Ba₃EuBr₈ [No. 139] | r2SCAN+rVV10 | quadrupole coupling size (Br): 17.4 MHz | highest NQR line (Br): 8.74 MHz
HfTa₃Ni₂ [No. 42] | r2SCAN | permittivity at 633 nm (ε1): -5.1 | permittivity at 633 nm (ε2): 26
Y₄Ag₃Sn [No. 139] | r2SCAN | unscreened plasma energy of free electrons: 3.10 eV | least unscreened plasma energy over polarisations: 2.93 eV | lowest plasmon: 11.66 eV | plasmonic quality −ε1/ε2 at 633 nm: 0.08 | sunlight absorbed by an opaque piece: 48 % | daylight through a 10 nm film: 35 %
SrMg₂Zn₂Ga₂ [No. 166] | r2SCAN | mean interband ε2 from 800 to 2500 nm: 18
CaCeAs₂ [No. 166] | r2SCAN+rVV10 | quadrupole coupling size (As): 12.3 MHz | highest NQR line (As): 6.15 MHz
Sr₆PS₂Br₃ [No. 12] | r2SCAN+rVV10 | mean Bader charge (Sr): 1.40 e | mean Bader charge (P): -2.16 e | mean Bader charge (S): -1.66 e | mean Bader charge (Br): -0.98 e
Ni₂Cu₅Zn₅ [No. 12] | r2SCAN | absorption of a small sphere in water (400 to 700 nm): 21 μm²/μm³ | absorption of a small sphere in water (700 to 1350 nm): 3.5 μm²/μm³
YRhAl₄ [No. 63] | r2SCAN | field gradient Vzz (Y): 5.32 ×10²¹ V/m² | field gradient's asymmetry (Y): 0.04 | field gradient Vzz (Rh): 4.51 ×10²¹ V/m² | field gradient's asymmetry (Rh): 0.44
Cu₂ZnB₂O₆ [No. 14] | r2SCAN | distance to the next valence band of its spin: 0.00 eV
Rb₂TaBr₅Cl [No. 107] | r2SCAN+rVV10 | distance to the next valence band of its spin: 2.09 eV
CsPd₂F₅ [No. 74] | r2SCAN | elastic constant (C11): 43.2 GPa | elastic constant (C12): 31.6 GPa | elastic constant (C13): 24.3 GPa | elastic constant (C22): 95.7 GPa | elastic constant (C23): 34.5 GPa | elastic constant (C33): 62.3 GPa
Co₂PtSi₄ [No. 166] | r2SCAN | reflectance (450 nm): 39 % | reflectance (550 nm): 49 % | reflectance (633 nm): 55 % | reflectance (650 nm): 56 %
TmNi4As2 [P42/mnm] | r2SCAN | mean Bader charge (Tm): 1.67 e | mean Bader charge (Ni): -0.05 e | mean Bader charge (As): -0.73 e
CoTeSe₂ [No. 11] | r2SCAN+rVV10 | shear modulus: 15.1 GPa | Young's modulus: 38.8 GPa | Poisson ratio: 0.29 | density: 6.29 g/cm³ | hydrostatic bulk modulus: 23.1 GPa | universal anisotropy index: 6.1
CsRu(AsO₄)₂ [No. 147] | r2SCAN | electron mass (in the ab plane): 3.4 m_e
BaRhSbO₆ [No. 149] | r2SCAN | mean spins with what they induce (Rh): 2 μB
YScRu [No. 107] | r2SCAN | mean Bader basin volume (Y): 19.6 Å³ | mean Bader basin volume (Sc): 15.5 Å³ | mean Bader basin volume (Ru): 32.4 Å³
Ca2Ni4GeSi3 [P-4m2] | r2SCAN | mean Bader charge (Ca): 1.38 e | mean Bader charge (Ni): -0.62 e | mean Bader charge (Ge): -0.14 e | mean Bader charge (Si): -0.04 e
As₄Se₂S₃ [No. 15] | r2SCAN+rVV10 | electron mass (at 10° from [10−1]): 0.44 m_e | electron mass (at 2° from [101]): 0.70 m_e | electron mass (along b): 1.0 m_e
Ti2VC3 [Immm] | r2SCAN | elastic constant (C11): 555 GPa | elastic constant (C12): 135 GPa | elastic constant (C13): 155 GPa | elastic constant (C22): 585 GPa | elastic constant (C23): 133 GPa | elastic constant (C33): 558 GPa
Fr₂Mn₃Cl₈ [No. 12] | r2SCAN+U+rVV10 | electron density of states mass: 0.45 m_e | effective density of conduction states at 300 K: 7.7e+18 per cm³ | distance to the next conduction band of its spin: 0.45 eV | hole mass: 18 m_e | hole density of states mass: 8.8 m_e | effective density of valence states at 300 K: 6.5e+20 per cm³
Sc₄CBi₂ [No. 139] | r2SCAN | mean Bader basin volume (Sc): 12.3 Å³ | mean Bader basin volume (C): 17.1 Å³ | mean Bader basin volume (Bi): 43.4 Å³
YHfF₇ [No. 4] | r2SCAN | elastic constant (C11): 98.6 GPa | elastic constant (C12): 57.8 GPa | elastic constant (C13): 25.5 GPa | elastic constant (C22): 71.2 GPa | elastic constant (C23): 17.9 GPa | elastic constant (C33): 138 GPa
Pt₉Sn₂Sb [No. 123] | r2SCAN | states at Fermi level with spin-orbit coupling: 0.30 per eV per atom
ordered LaNi₂In₀.₅Al₀.₅ [No. 164] | r2SCAN | interband ε2 (0.5 eV): 47 | interband ε2 (0.75 eV): 26 | interband ε2 (1 eV): 25 | interband ε2 (1.25 eV): 21 | interband ε2 (1.5 eV): 17 | interband ε2 (2 eV): 18
YZrCu₆ [No. 25] | r2SCAN | formation energy: -0.1 eV/atom
Li₅NAt₂ [No. 71] | r2SCAN | energy above hull: 0.0 meV/atom | density: 4.46 g/cm³ | formation energy with spin-orbit coupling: -0.770 eV/atom
Ca₃Ga₃Si₂ [No. 63] | r2SCAN | absorption of a small sphere in water (400 to 700 nm): 13 μm²/μm³ | absorption of a small sphere in water (700 to 1350 nm): 6.0 μm²/μm³
Ni2PtAu [P4/nmm] | r2SCAN | electrons per atom (filled shells, Ni 3d): 8.8 | band centre from the Fermi level (filled shells, Ni 3d): -1.88 eV | electrons per atom (filled shells, Pt 5d): 9.0 | band centre from the Fermi level (filled shells, Pt 5d): -3.72 eV | electrons per atom (filled shells, Au 5d): 9.7 | band centre from the Fermi level (filled shells, Au 5d): -4.63 eV
Hf₄InC₂S [No. 187] | r2SCAN | states at Fermi level with spin-orbit coupling: 0.18 per eV per atom
Ag₂NiBr₆ [No. 14] | r2SCAN+U+rVV10 | states at the Fermi level: 0.38 per eV per atom
Cd₂UTcO₈ [No. 65] | HSE06 | sizes of the largest moments within atomic spheres (Tc): 0.50 μB